AuPO2 (space group #6) | rev-vdW-DF2 | V/N: 15.3 Å³/atom
Ba4Mg4AsP3O2 (space group Amm2), -4.5% biaxial strain in the (010) plane | SevenNet-0+D3(BJ) (machine-learned potential) | energy relative to the unstrained structure: 22.11 meV/atom | average of the two in-plane principal stresses (tension taken as positive): -3.998 GPa
intermetallic NbMoPt6 (space group #123), under biaxial strain of -1.5% in the (001) plane, other dimensions fixed | PET-OMat-S (machine-learned potential) | energy relative to the unstrained structure: 12.79 meV/atom | average of the two in-plane principal stresses (tension taken as positive): -9.062 GPa
PbSn2MgTe4 (space group Pmm2) | PET-OMAD-S (machine-learned potential) (remark: without LO-TO splitting) | highest phonon wavenumber at q = 0 (without LO–TO splitting): 167 cm⁻¹
Cd2Nb2O7 (space group C2/m) | GGA-PBEsol | formation energy from the elements: -2.15 eV per atom
Bi3SbO2S4 (space group #8), under an applied pressure of 1.5 GPa | r²SCAN | V/N: 22.4 Å³/atom
CdZn4Se4Te (space group R3m), +1% biaxial strain in the (0001) plane | HSE | relative change in the (0001) interplanar spacing: -0.640 %
calcium ruthenium oxide CaRuO4 (space group #141), -2% biaxial strain parallel to (001) | r²SCAN | m_e*: 4.96 m_e